Formula  Symmetry  Case  Method  Remark  E$_{form}$ [eV]
FeMnB$_2$  Amm2  neutral Fe-on-Mn antisite, 24-atom cell, from the pure elements  HSE  doubtful: it includes the strain energy of another functional's geometry  0.03